Simulation summary

Ta3W4 (I4/mmm)
functional: r2SCAN
formation energy from the elements: -0.1 eV atom⁻¹

HfZrTiNi3PdAs4 (Pm)
functional: r2SCAN
electron occupation of the 3d subshell per nickel atom: 8.9
E_F-referenced center of mass of the occupied Ni 3d partial DOS: -2.29 eV
electron occupation of the 4d subshell per palladium atom: 9.1
E_F-referenced center of mass of the occupied Pd 4d partial DOS: -4.10 eV
electron occupation of the 4s subshell per arsenic atom: 1.6
E_F-referenced center of mass of the occupied As 4s partial DOS: -12.24 eV